First-principles data

Task: estimate the PBEsol result for a Pb-for-Ag substitution in tetragonal Co2AgS4 (cobalt silver sulfide) in I4_1/amd, no. 141 (1 of 4 replaced).
Answer: unit-cell edge length a 6.850 angstrom, length of lattice vector c 9.706 angstrom, average distance from the dopant site to its 4 nearest neighbors 2.540 angstrom and change in cell volume per atom 3.183 %

Q: What does r2SCAN give for Na substituting for K in KICl2 in P63/mmc (1 in 8)?
A: The unit-cell edge length a is 4.877 angstrom, the length of lattice vector c is 15.61 angstrom, the average distance from the dopant site to its 6 nearest neighbors is 2.874 angstrom and the change in cell volume per atom is -3.405 %.

Task: estimate the r2SCAN+rVV10 result for a Br-for-S substitution (site 3 of 4) in monoclinic PbSn3S4 (lead tin sulfide) in Pm, no. 6 (1 of 16 replaced).
Answer: unit-cell edge length a 6.304 angstrom, cell parameter along the b axis 3.995 angstrom, length of lattice vector c 8.382 angstrom, average distance from the dopant site to its 5 nearest neighbors 3.127 angstrom and change in cell volume per atom 1.416 %

Task: estimate the PBEsol result for an As-for-vanadium substitution in tetragonal scheelite BiVO4 (1 of 4 replaced).
Answer: unit-cell edge length a 5.104 angstrom, length of lattice vector c 11.59 angstrom, average distance from the dopant site to its 4 nearest neighbors 1.711 angstrom and change in cell volume per atom 0.024 %

Q: What does PBEsol give for filled skutterudite CaFe4Sb12?
A: The unit-cell edge length a is 9.063 angstrom.
In experiments on it, a = 9.171 Å (skutterudite).

Task: estimate the r2SCAN result for orthorhombic Mo-Cr-Ir compound Mo2CrIr5 in Amm2, no. 38.
Answer: unit-cell edge length a 4.348 angstrom, cell parameter along the b axis 5.452 angstrom and length of lattice vector c 9.527 angstrom

Task: estimate the r2SCAN+rVV10 result for a Nb-for-Bi substitution (site 2 of 2) in trigonal GeBi4Te7 in P-3m1, no. 164 (1 of 12 replaced).
Answer: unit-cell edge length a 4.344 angstrom, length of lattice vector c 24.24 angstrom, average distance from the dopant site to its 6 nearest neighbors 2.895 angstrom and change in cell volume per atom -1.472 %

Task: estimate the r2SCAN result for a Si-for-As substitution in tetragonal ScAsTe in P4/nmm, no. 129 (1 of 8 replaced).
Answer: unit-cell edge length a 3.891 angstrom, length of lattice vector c 8.808 angstrom, average distance from the dopant site to its 8 nearest neighbors 2.801 angstrom and change in cell volume per atom -0.647 %